Calculated properties

Al3GaP4 (space group P-43m), vanadium replacing Al, alloy with ordered site occupancies by hybrid DFT (HSE06) (remark: less sure for a partly filled d or f shell; this method missed its lab check) -> E(0/-) - E_VBM 1.96 eV, E_CBM - E(0/-) 0.34 eV